crystal  case  theory  remark  result
gaseous TiCl(NH2)3  name: triamidochlorotitanium  B2GP-PLYP-D3(BJ)//ωB97X-D3(BJ)  not checked against measurements  ionization energy without geometry relaxation 9.62 eV; adiabatic ionization energy 8.60 eV; vertical electron affinity -0.23 eV; adiabatic electron affinity (EA_a) 0.69 eV; vertical detachment energy of the anion 1.25 eV
gaseous RhCl(CO)  name: carbonylchlororhodium  B2GP-PLYP-D3(BJ)//ωB97X-D3(BJ)  not checked against measurements; a ground state's spin is unsure  ionization energy without geometry relaxation 9.72 eV; adiabatic ionization energy 9.22 eV; vertical electron affinity 2.86 eV; adiabatic electron affinity (EA_a) 3.07 eV
gaseous Li(O2CH)  name: (formato)lithium  r2SCAN-D4//ωB97X-D3(BJ)  not checked against measurements; an electronic state is unsure  ionization energy without geometry relaxation 10.23 eV
gaseous ZnCl(OiPr)  name: chloro(isopropoxo)zinc  PBE0-D3(BJ)//ωB97X-D3(BJ)  not checked against measurements  ionization energy without geometry relaxation 9.61 eV; adiabatic electron affinity (EA_a) 0.79 eV; vertical detachment energy of the anion 2.18 eV
gaseous Ru(C2H4)(CO)2  name: dicarbonyl(ethylene)ruthenium  ωB97M-V//ωB97X-D3(BJ)  not checked against measurements  ionization energy without geometry relaxation 8.06 eV; vertical electron affinity 0.67 eV; adiabatic electron affinity (EA_a) 1.52 eV; vertical detachment energy of the anion 2.73 eV
gaseous MoF5(NH2)  name: amidopentafluoromolybdenum  B2GP-PLYP-D3(BJ)//ωB97X-D3(BJ)  not checked against measurements  ionization energy without geometry relaxation 11.66 eV; adiabatic ionization energy 10.33 eV; vertical electron affinity 2.64 eV; adiabatic electron affinity (EA_a) 3.45 eV; vertical detachment energy of the anion 3.77 eV
gaseous GeH2(thf)  name: dihydrido(tetrahydrofuran)germanium  PBE0-D3(BJ)//ωB97X-D3(BJ)  not checked against measurements  ionization energy without geometry relaxation 7.78 eV; adiabatic ionization energy 6.97 eV; adiabatic electron affinity for forming the anion as weakly bound fragments 0.70 eV; vertical detachment energy of the anion (weakly bound fragments) 1.41 eV
gaseous SiCl(NH2)  name: amidochlorosilicon  CCSD(T)//ωB97X-D3(BJ)  not checked against measurements  ionization energy without geometry relaxation 9.55 eV; adiabatic ionization energy 9.01 eV; adiabatic electron affinity (EA_a) 0.16 eV; vertical detachment energy of the anion 1.09 eV
gaseous MoMe(CO)  name: carbonyl(methyl)molybdenum  B2GP-PLYP-D3(BJ)//ωB97X-D3(BJ)  not checked against measurements  ionization energy without geometry relaxation 7.64 eV; adiabatic ionization energy 6.80 eV; vertical electron affinity 0.57 eV
gaseous Hf(tBu)Cl3  name: (tert-butyl)trichlorohafnium  PBE0-D3(BJ)//ωB97X-D3(BJ)  not checked against measurements  ionization energy without geometry relaxation 8.84 eV; adiabatic ionization energy 8.04 eV; vertical electron affinity 0.20 eV; adiabatic electron affinity (EA_a) 0.72 eV; vertical detachment energy of the anion 1.75 eV
gaseous ReO3Cl  name: chlorotrioxorhenium  PBE0-D3(BJ)//ωB97X-D3(BJ)  not checked against measurements  ionization energy without geometry relaxation 12.12 eV; adiabatic ionization energy 11.83 eV; vertical electron affinity 1.53 eV; adiabatic electron affinity (EA_a) 1.92 eV; vertical detachment energy of the anion 2.61 eV
gaseous Si(CF3)Cl3  name: trichloro(trifluoromethyl)silane  CCSD(T)//ωB97X-D3(BJ)  not checked against measurements  ionization energy without geometry relaxation 12.25 eV; adiabatic ionization energy 11.00 eV; vertical detachment energy of the anion 2.90 eV
gaseous BOF2  name: difluorooxoboron  ωB97M-V//ωB97X-D3(BJ)  not checked against measurements  ionization energy without geometry relaxation 13.93 eV; adiabatic ionization energy 13.13 eV; vertical electron affinity 3.09 eV; adiabatic electron affinity (EA_a) 3.67 eV; vertical detachment energy of the anion 4.27 eV
gaseous SnHI2  name: hydridodiiodotin  PBE0-D3(BJ)//ωB97X-D3(BJ)  not checked against measurements  ionization energy without geometry relaxation 8.21 eV; adiabatic ionization energy 7.61 eV; adiabatic electron affinity (EA_a) 3.25 eV
gaseous SnFCl  name: chlorofluorotin  r2SCAN-D4//ωB97X-D3(BJ)  not checked against measurements  ionization energy without geometry relaxation 10.46 eV; adiabatic ionization energy 10.29 eV; vertical electron affinity 1.22 eV; adiabatic electron affinity (EA_a) 1.42 eV; vertical detachment energy of the anion 1.54 eV
gaseous Hf(EtCp)(NMe2)3  name: tris(dimethylamido)(ethylcyclopentadienyl)hafnium  B2GP-PLYP-D3(BJ)//ωB97X-D3(BJ)  not checked against measurements  ionization energy without geometry relaxation 7.06 eV; adiabatic ionization energy 6.63 eV